Computed values

RhCl on O-precovered Rh(111) (7.9 O/nm²), 1.01 nm² cell by rev-vdW-DF2 (remark: the layer rearranges into a higher form than its reference, and a lower one may exist; the search may have missed a lower arrangement of the layer) -> shortest bond from adsorbate Rh to surface Rh 2.42 Å, shortest bond from adsorbate Cl to surface Rh 2.43 Å, Rh-Cl bond length within the adsorbate 2.33 Å